clean Ru(0001), reaction Hf(NMe2)4 → Hf(NMe2)3* + NMe2* (Hf(NMe2)4 = tetrakis(dimethylamido)hafnium) at a full inhibitor layer of C6H6 (bound by C6H6 → C6H6*; 2.5 per nm²), less one molecule per cell,, 1.57 nm² slab cell, gas phase at 10 Pa; transition-state theory on optB88-vdW//r2SCAN+rVV10 (remark: not checked against measurements; the inhibitors move aside, over an unknown barrier; the product can fall back, so it assumes a further step that takes 1 s; with estimated vibrations); log10 of the site-normalized net reaction rate in s⁻¹ at 150 °C, with competing channels neglected -7.0; log10 of the site-normalized net reaction rate in s⁻¹ at 250 °C, with competing channels neglected -9.5; log10 of the site-normalized net reaction rate in s⁻¹ at 350 °C, with competing channels neglected -11.1
the gas-phase ligand exchange SiH2Cl2 + AlI3 → SiH2ClI + AlClI2; r2SCAN-D4//ωB97X-D3(BJ) (remark: not checked against measurements); 298 K reaction enthalpy 5.6 kJ mol⁻¹
GaP (F-43m, no. 216), intrinsic stacking fault on (111), 2% biaxial tensile strain in the plane; HSE06 on r2SCAN geometries; electron potential-energy step across the fault, towards the cation face 0.012 eV
TiN(100) (clean surface), reaction [C2H3O2]* + MoCp2H2 → H* + [C2H3O2]MoH(C5H5)2* (MoCp2H2 = bis(cyclopentadienyl)dihydridomolybdenum) at a full inhibitor layer of acetic acid (bound by AcOH → C2H3O2* + ½ H2; 5.6 per nm²), less one molecule per cell,, 1.78 nm² slab cell, gas phase at 10 Pa; transition-state theory on r2SCAN+rVV10 (remark: not checked against measurements; from a constrained structure, not a true saddle; the constraint may raise the top; with estimated vibrations); Arrhenius activation energy of the reaction from the adsorbed state at 250 °C 3.54 eV; log10 of the prefactor of the reaction from the adsorbed state in s⁻¹ at 250 °C 12.3; base-10 logarithm of the unimolecular rate constant from the adsorbed state in s⁻¹ at 250 °C -21.8; log10 of the site-normalised forward rate (s⁻¹) at 250 °C, reverse step neglected -24.2